First-principles data

Within PBEsol, the (001) surface of AuBe (space group P213) (4.7 Å film) is found to have an E_vac − EF of 4.86 eV.
Antimony at the sulfur position (site 1 of 3) in ordered SnSe1.25S0.75 (space group Cm) (1 in 6) was studied in vdW-DF2, where its calculated energy of the lowest unoccupied state relative to the highest occupied state equals 0.000 eV.
A neutral vacancy on the germanium sublattice in Li4GeO4 (space group Cmcm) (36-atom cell, from the pure elements) was studied in AM05 (remark: doubtful: it includes the strain energy of another functional's geometry), where its defect formation energy equals 12.02 eV.
A (11-20)-oriented surface of Sn2PbSeTe2 (space group P3m1) (6.6 Å film) was studied in PBEsol, where its surface energy γ equals 0.44 J/m^2.